Calculations on an N vacancy plus O close to the interface between Si₃N₄ and a polar face of GaN (Ga-face GaN(0001)/Si₃N₄, interface no. 1, 1.4 Å on the GaN side) with DFT-r2SCAN (remark: one site in one model; not checked against measurements) yield a passivation energy referenced to molecular O₂ (negative = exothermic, EF at mid-gap of GaN) of -5.29 eV and a passivation reaction energy (negative if exothermic) from H2O, releasing H2 (Fermi level at mid-gap of GaN) of -2.81 eV.